We ran PBEsol on HSE06 geometries on a Cu-on-Ga substitution in GaN (gallium(III) nitride) (charge 0, spin 1, about Cs symmetry, nucleus: Ga with 4 N at 1.91 to 1.95 Å, 3.22 Å from the atom with the most spin, mean of 2 alike) and found that its quadrupole coupling eQVzz/h of ⁶⁹Ga is -6.88 MHz and its net spin on the atom (in its Voronoi cell) is 0.000 electrons.
When an N atom (in C6H18HfN3; bonded to 2 C and Hf) of the adsorbed product of the step Hf(NMe2)4 → Hf(NMe2)3* + NMe2* on clean m-ZrO$_2$($\bar{1}$11) (surface coverage 0.75 nm⁻²) is calculated with r2SCAN ΔSCF on r2SCAN+rVV10 geometries (remark: not checked against measurements; the product may have lower forms), the core-level N 1s binding-energy shift (relative to N bonded to 2 C and Hf in gaseous Hf(NMe2)4) is -0.20 eV, the initial-state part of the N 1s shift (relative to N bonded to 2 C and Hf in gaseous Hf(NMe2)4) is 0.80 eV and the final-state (screening) part of the N 1s shift (relative to N bonded to 2 C and Hf in gaseous Hf(NMe2)4) is -1.00 eV.
When an isolated neutral C–Xe atom pair (lowest electronic state found, positive when Xe carries the partial positive charge) is calculated with scalar-relativistic r2SCAN, the dipole moment (1.6 Å apart) is 4.18 D, the dipole moment (1.8 Å apart) is 3.87 D, the dipole moment (2 Å apart) is 3.44 D, the dipole moment (2.2 Å apart) is 2.96 D and the dipole moment (2.4 Å apart) is 2.49 D.
When the gas-phase dissociation SnMe3(NSi2H6)⁺ → SnMe2(NSi2H6) + CH3⁺ is calculated with ωB97M-V//ωB97X-D3(BJ) (remark: not checked against measurements), the dissociation energy at 0 K is 4.39 eV.
We ran vdW-DF2 on MeNH2 adsorbed on bare TiN(100) (coverage 0.86 per nm², intact) (remark: the program warned about an electronic state) and found that its shortest bond from adsorbate N to surface Ti is 2.35 Å.
We ran r2SCAN on Si substituting for Mo at the coincidence interface of tetragonal MoSi2(110) with N-terminated WC-type TaN(0001) (one antisite atom per 0.71 nm², matched at 4:9 surface cells, rotated by 0.1°, TaN strained by 2.8% and 2.5%) (remark: this method missed its lab check; an idealized interface, with no sites tried inside the TaN; the host has moments that may be an artifact; the fracture surfaces are metastable) and found that its Rice-Wang change in the work of separation per antisite atom (negative if embrittling) (antisite atom on the MoSi2 fracture surface) is -1.62 eV and its change in the work of separation per area (antisite atom on the MoSi2 fracture surface) is -0.37 J/m².
When oxygen vacancy near the a-Hf$_{0.5}$Zr$_{0.5}$O$_2$/a-SiO$_2$ interface (at a depth of 0.3 Å in amorphous Hf$_{0.5}$Zr$_{0.5}$O$_2$ from interface 1, with 1 Si and 1 Zr nearest neighbors) is calculated with TASK (remark: one site in one model; a metastable level in HSE06; the same calculation in HSE06 missed its lab check), the transition level above valence band of amorphous Hf0.5Zr0.5O2 (+1/0) is 2.01 eV.
We ran LAK on r2SCAN geometries on a metal with a share of the trapped electrons at an O vacancy holding one H (charge -1; with two electrons trapped on metals) in amorphous mixed oxide of indium, gallium and zinc in the atomic proportions 2:3:1 (remark: such values missed their lab check; a learned potential made the glass; most sites may ionize in a larger cell; most sites are probably less stable than at charge +1) and found that its size of the quadrupole coupling C_Q of ⁷¹Ga (mean over 5 sites where that is Ga) is 23.8 MHz, its size of the quadrupole coupling C_Q of ⁷¹Ga (lowest of 5 sites where that is Ga) is 17.2 MHz, its size of the quadrupole coupling C_Q of ⁷¹Ga (highest of 5 sites where that is Ga) is 30.0 MHz and its scatter (1σ) of the size of the quadrupole coupling C_Q of ⁷¹Ga (over 5 sites where that is Ga) is 5.3 MHz.
When the etch step (*N)2(*NH)SiF + HF(g) + NH3(g) → (*N)(*NH)SiF2 + *NH + NH3(g) (HF breaking the Si-N back bond (to *N), with NH3 as the proton's relay) on β-Si$_3$N$_4$(0001) with a mixed termination of 6.0 OH nm⁻² and 6.0 NH nm⁻² (cell area 1.50 nm²) is calculated with HSE06-D3(BJ)//r2SCAN+rVV10 with a CCSD(T) cluster correction (remark: not checked against measurements; a better way to the gas may need less; the surface is metastable, as it has a lower form), the desorption energy of the gaseous product is 0.37 eV.
We ran RPBE//rev-vdW-DF2 on the reaction CH2C(CH)CH2* + O* → CH2C(C)CH2* + OH* on Ru(0001) (remark: not checked against measurements) and found that its reaction energy (each species adsorbed separately) is 0.38 eV.
We ran ωB97M-V//ωB97X-D3(BJ) on the reaction AsH$_2$(OH)(g) + e⁻ → AsH$_2$⁺(g) + OH(g) + 2e⁻ (remark: not checked against measurements) and found that its thermochemical threshold energy at 0 K is 12.55 eV.
When an O atom (in C6H20Hf2N3O3; bonded to H and Hf; accepting an H bond from O) of the adsorbed product of the step Hf-O-H* + Hf(NMe2)4 → Hf-O-Hf(NMe2)3* + HNMe2 (earlier: HfCl4 binds at O-H and loses Cl as HCl, then H2O replaces the grafted group's Cl with OH, releasing HCl (three times)) on α-cristobalite SiO2(101) with 4.9 single silanols per nm² (coverage 0.61 per nm²) is calculated with r2SCAN ΔSCF on r2SCAN+rVV10 geometries (remark: not checked against measurements; the product may have lower forms), the core-level O 1s binding-energy shift (relative to O bonded to 2 H in gaseous H2O) is -1.98 eV, the initial-state part of the O 1s shift (relative to O bonded to 2 H in gaseous H2O) is 0.60 eV and the final-state (screening) part of the O 1s shift (relative to O bonded to 2 H in gaseous H2O) is -2.58 eV.